Calculated properties

PBEsol ΔSCF on r²SCAN+rVV10 geometries predicts that an O atom (in HO2; bonded to O, and to Hf of the surface) of reacted O3 (split into HO2 (with H from the slab, on Hf) and H2NO (with NH2 from the slab, with no bond to the surface)) on aminated monoclinic HfO2(001) slab with 3.8 NH2 and 3.8 OH per nm², both in bridge sites (at a coverage of 0.95/nm²) (remark: its lab check passed, but had no case like this; the surface is metastable, as it has a lower form; other products may be lower) has a binding energy Eb of the oxygen 1s level with respect to the vacuum level of the surface without adsorbates (calibrated to one measured line) of 537.18 eV and an EB(O 1s) − EB(substrate O 1s) of 2.37 eV. HSE06 ΔSCF on r²SCAN+rVV10 geometries predicts that a surface O atom (bonded to 5 Al; 2.2 Å below the adsorbate-free surface's top heavy atom; one of 2 alike) beside the adsorbed product of the step SiH3* → SiH2* + H* (earlier: SiH3(NiPr2) dissociates at its bond to NiPr2) on bare (0001) surface of α-Al2O3 (at a coverage of 0.73/nm²) (remark: its lab check passed, but had no case like this; the product may have lower forms) has a binding energy Eb of the oxygen 1s level with respect to the vacuum level of the surface without adsorbates (calibrated to one measured line) of 535.53 eV and an EB(O 1s) − EB(substrate O 1s) of 0.30 eV. HSE06 ΔSCF on r²SCAN+rVV10 geometries gives an O atom (bonded to C and Hf, and to Zr of the surface; one of 2 alike) of intact adsorbed Hf(OMe)4 on hydroxylated monoclinic ZrO2(-111) surface (4.5 bridging OH/nm²) (at a coverage of 0.75/nm²) (remark: its lab check passed, but had no case like this; a bond of the surface opens) a binding energy Eb of the oxygen 1s level with respect to the vacuum level of the surface without adsorbates (calibrated to one measured line) of 536.21 eV and an EB(O 1s) − EB(substrate O 1s) of 1.58 eV. PBEsol ΔSCF on r²SCAN+rVV10 geometries gives a surface O atom (bonded to N of the adsorbate; 2.7 Å above the adsorbate-free surface's top heavy atom) beside reacted NF3 (split into NO (with O from the slab, on La and O) and 3 × F (on La)) on clean (0001) surface of hexagonal La2O3 (at a coverage of 0.83/nm²) (remark: its lab check passed, but had no case like this; other products may be lower; a little less sure, as it converged slowly) a binding energy Eb of the oxygen 1s level with respect to the vacuum level of the surface without adsorbates (calibrated to one measured line) of 537.39 eV. r²SCAN ΔSCF on r²SCAN+rVV10 geometries predicts that an O atom (in CHO2; bonded to C, and to 2 Y of the surface) of reacted HCOOH (split into CHO2 (on Y) and H (on O)) on clean (111) facet of bixbyite-structured Y2O3 (at a coverage of 0.52/nm²) (remark: its lab check passed, but had no case like this; other products may be lower) has a binding energy Eb of the oxygen 1s level with respect to the vacuum level of the surface without adsorbates (calibrated to one measured line) of 537.06 eV, an EB(O 1s) − EB(substrate O 1s) of 3.25 eV, an O 1s initial-state shift vs. the substrate line of 1.93 eV and an O 1s core-level shift from the substrate line (final-state part only) of 1.32 eV. HSE06 ΔSCF on r²SCAN+rVV10 geometries gives a surface O atom (bonded to 2 Si, and to Zr of the adsorbate; 1.3 Å below the adsorbate-free surface's top heavy atom) beside reacted Zr(NMe2)4 (split into C6H18FN3Zr (with F from the slab, on O and Si) and C2H6N (on Si)) on α-cristobalite SiO2(101) with 4.9 F per nm² (coverage 0.61 per nm²) (remark: its lab check passed, but had no case like this; other products may be lower) a binding energy Eb of the oxygen 1s level with respect to the vacuum level of the surface without adsorbates (calibrated to one measured line) of 538.77 eV and an EB(O 1s) − EB(substrate O 1s) of -0.20 eV. RPBE ΔSCF on r²SCAN+rVV10 geometries predicts that a surface O atom (bonded to 2 Ir, and to Ru of the adsorbate; 0.4 Å above the adsorbate-free surface's top heavy atom) beside the adsorbed product of the step Ru(EtCp)2 → Ru(EtCp)* + EtCp* on Ir(111), with a quarter layer of O in fcc hollows (2×2) (coverage 0.98 per nm²) (remark: its lab check passed, but had no case like this; the product may have lower forms) has an O 1s binding energy (referenced to the Fermi level, calibrated to one measured line) of 529.99 eV. r²SCAN ΔSCF on r²SCAN+rVV10 geometries predicts that a surface O atom (bonded to Zn, and to Si of the adsorbate; 0.6 Å above the adsorbate-free surface's top heavy atom) beside the adsorbed product of the step SiCl3* → SiCl2* + Cl* (earlier: Si2Cl6 dissociates at its bond to SiCl3; SiCl3 = trichlorosilyl) on bare wurtzite ZnO(10-10) (coverage 0.75 per nm²) (remark: its lab check passed, but had no case like this; the product may have lower forms) has a binding energy Eb of the oxygen 1s level with respect to the vacuum level of the surface without adsorbates (calibrated to one measured line) of 535.93 eV, an EB(O 1s) − EB(substrate O 1s) of 0.46 eV, an O 1s initial-state shift vs. the substrate line of -0.22 eV and an O 1s core-level shift from the substrate line (final-state part only) of 0.68 eV.